Simulation summary

DFT (r2SCAN) run on beta-gallia (C2/m), substitutional Ti on the Ga site adjacent to substitutional Zr on the Ga site (Ti_Ga–Zr_Ga) finished: binding energy Eb (Ti_Ga (q = +1) + Zr_Ga (q = +1) ⇌ (Ti_Ga–Zr_Ga) (q = +2), energy released on pairing) = -0.27 eV, binding energy Eb (Ti_Ga (q = 0) + Zr_Ga (q = +1) ⇌ (Ti_Ga–Zr_Ga) (q = +1), energy released on pairing) = 0.12 eV
PBE0 run on m-hafnium dioxide, substitutional Y on the Hf site adjacent to substitutional Zr on the Hf site (Y_Hf–Zr_Hf) finished: binding energy Eb (Y_Hf (q = 0) + Zr_Hf (q = 0) ⇌ (Y_Hf–Zr_Hf) (q = 0), energy released on pairing) = 0.01 eV, binding energy Eb (Y_Hf (q = -1) + Zr_Hf (q = 0) ⇌ (Y_Hf–Zr_Hf) (q = -1), energy released on pairing) = 0.02 eV